DFT results

crystal	symmetry	case	functional	remark	result
molybdenum phosphide (MoP)	#187	freestanding 0.65-nm-thick (112̄0)-oriented thin film, 4-atomic-layer slab, ordered Cl adsorption on the top side at a coverage of 5.6 × 10¹⁴ atoms/cm², conduction along [11̄00] at 300 K	PBEsol + non-self-consistent spin-orbit coupling on rescaled r²SCAN geometries	not checked against measurements; functionals differ widely on its moments; the adsorbed atoms are so close that they probably repel and overlap	width-normalized ballistic conductance 3.50 G₀/nm; ballistic conductance normalised to cross-sectional area 0.422 ×10¹⁵ S/m²; bulk-normalized ballistic conductance per area 0.682; electrical conductivity normalized to the bulk value for the same constant relaxation time 0.238; ballistic conductance normalised by that of the bare film for the same transport direction 1.11
TaN	Fm-3m	free-standing 0.44 nm thick (100) film, 2 atomic layers, 300 K, current along [001]	PBEsol + non-self-consistent spin-orbit coupling on rescaled r²SCAN geometries	not checked against measurements	ballistic conductance per unit width for a Fermi level shift of -0.2 eV 7.72 G₀/nm; ballistic conductance per unit width for a Fermi level shift of -0.1 eV 8.17 G₀/nm; ballistic conductance per unit width for a Fermi level shift of +0.1 eV 8.94 G₀/nm; ballistic conductance per unit width for a Fermi level shift of +0.2 eV 9.00 G₀/nm
titanium disilicide (TiSi₂)	#70	freestanding 3.09-nm-thick (010)-oriented thin film, slab of 45 atomic planes at 300 K, two silicon-terminated surfaces, each cut 0.72 Å above the next titanium plane, current flow parallel to [101̄], indexed with a shortest and c longest	PBEsol on rescaled r²SCAN geometries	not checked against measurements	width-normalized ballistic conductance 18.7 G₀/nm; ballistic conductance normalised to cross-sectional area 0.471 ×10¹⁵ S/m²; bulk-normalized ballistic conductance per area 0.805; electrical conductivity normalized to the bulk value for the same constant relaxation time 0.607
AlCu₃	#59	freestanding 0.89-nm-thick (001)-oriented thin film, [010] transport at 300 K, Al/Cu termination on both sides with the cut 0.77 Å above the next Cu layer, 8 atomic layers, axes chosen so that a is shorter than b	r²SCAN	not checked against measurements	width-normalized ballistic conductance 9.63 G₀/nm; ballistic conductance normalised to cross-sectional area 0.834 ×10¹⁵ S/m²; bulk-normalized ballistic conductance per area 0.885; electrical conductivity normalized to the bulk value for the same constant relaxation time 0.856
tantalum arsenide (TaAs)	#109	freestanding 0.59-nm-thick (001)-oriented thin film, asymmetric slab of 4 atomic layers, ordered H adlayer (8.4 atoms/nm²) on the Ta-terminated top surface, 300 K, transport along the higher-conductivity in-plane <100> direction	PBEsol on rescaled r²SCAN geometries	not checked against measurements; functionals differ widely on its moments	width-normalized ballistic conductance 4.76 G₀/nm; ballistic conductance normalised to cross-sectional area 0.633 ×10¹⁵ S/m²; bulk-normalized ballistic conductance per area 15.6; electrical conductivity normalized to the bulk value for the same constant relaxation time 9.74; fraction of the ballistic conductance carried by the more conductive spin channel 52 %; ballistic conductance normalised by that of the bare film for the same transport direction 0.990
Al₃Pt₂	#164	freestanding 1.48-nm-thick (011̄2)-oriented thin film, number of atomic layers: 21, T: 300 K, transport axis: [21̄1̄0]	PBEsol on rescaled r²SCAN geometries	not checked against measurements	width-normalized ballistic conductance 9.77 G₀/nm; ballistic conductance normalised to cross-sectional area 0.512 ×10¹⁵ S/m²; bulk-normalized ballistic conductance per area 1.06; electrical conductivity normalized to the bulk value for the same constant relaxation time 0.732
Ni	Fm-3m	free-standing 1 nm thick (111) film, 5 atomic layers, 300 K, current along [1-21]	r²SCAN on rescaled PBEsol geometries	not checked against measurements	ballistic conductance per unit width for a Fermi level shift of -0.2 eV 17.4 G₀/nm; ballistic conductance per unit width for a Fermi level shift of -0.1 eV 18.0 G₀/nm; ballistic conductance per unit width for a Fermi level shift of +0.1 eV 18.6 G₀/nm; ballistic conductance per unit width for a Fermi level shift of +0.2 eV 18.8 G₀/nm
hafnium disilicide (HfSi₂)	#63	freestanding 1.18-nm-thick (110)-oriented thin film, 20-layer slab, Si-terminated on both sides, outermost Si–Si interlayer spacing 0.38 Å before relaxation, transport along [11̄0] at 300 K	PBEsol on rescaled r²SCAN geometries	not checked against measurements	width-normalized ballistic conductance 3.34 G₀/nm; ballistic conductance normalised to cross-sectional area 0.220 ×10¹⁵ S/m²; bulk-normalized ballistic conductance per area 0.851; electrical conductivity normalized to the bulk value for the same constant relaxation time 0.529
hafnium nitride (HfN)	#225	freestanding 1.69-nm-thick (111)-oriented thin film, thickness 13 atomic layers, two Hf-terminated surfaces, T = 300 K, I ∥ [12̄1]	PBEsol + non-self-consistent spin-orbit coupling on rescaled r²SCAN geometries	not checked against measurements; functionals differ widely on its moments	ballistic conductance per unit width for a Fermi level shift of -0.2 eV 15.1 G₀/nm; ballistic conductance per unit width for a Fermi level shift of -0.1 eV 16.3 G₀/nm; ballistic conductance per unit width for a Fermi level shift of +0.1 eV 17.5 G₀/nm; ballistic conductance per unit width for a Fermi level shift of +0.2 eV 15.6 G₀/nm
Al₃Pd₂	#164	freestanding 0.52-nm-thick (0001)-oriented thin film, 5 atomic layers thick, terminated on each side by Al 1.02 Å above the next Pd plane before relaxation, current in the [11̄00] direction at 300 K	RPBE on rescaled r²SCAN geometries	not checked against measurements	ballistic conductance per unit width for a Fermi level shift of -0.2 eV 5.76 G₀/nm; ballistic conductance per unit width for a Fermi level shift of -0.1 eV 5.36 G₀/nm; ballistic conductance per unit width for a Fermi level shift of +0.1 eV 4.13 G₀/nm; ballistic conductance per unit width for a Fermi level shift of +0.2 eV 4.62 G₀/nm
rhenium (Re)	#194	freestanding 3.11-nm-thick (101̄0)-oriented thin film, 26 atomic planes, top and bottom Re-terminated and truncated 0.80 Å above the next plane, [0001] transport at 300 K	RPBE on rescaled r²SCAN geometries	not checked against measurements	width-normalized ballistic conductance 43.8 G₀/nm; ballistic conductance normalised to cross-sectional area 1.08 ×10¹⁵ S/m²; bulk-normalized ballistic conductance per area 0.727; electrical conductivity normalized to the bulk value for the same constant relaxation time 0.528
iridium monosilicide (IrSi)	#62	freestanding 1.25-nm-thick (101)-oriented thin film, 18 atomic layers thick, terminated on each side by Ir 0.21 Å above the next Si plane before relaxation, current in the [010] direction at 300 K	RPBE on rescaled r²SCAN geometries	not checked against measurements; functionals differ widely on its moments	ballistic conductance per unit width for a Fermi level shift of -0.2 eV 8.48 G₀/nm; ballistic conductance per unit width for a Fermi level shift of -0.1 eV 10.3 G₀/nm; ballistic conductance per unit width for a Fermi level shift of +0.1 eV 9.84 G₀/nm; ballistic conductance per unit width for a Fermi level shift of +0.2 eV 9.77 G₀/nm